{"formula": "B3N2As", "sg": "P3m1", "case": "at 8 gigapascals", "xc": "r2SCAN", "volume [Å³ per atom]": 8.0}
{"formula": "KGaAsH", "sg": "P3m1", "xc": "PET-OMAD-S (machine-learned potential)", "volume [Å³ per atom]": 21.0}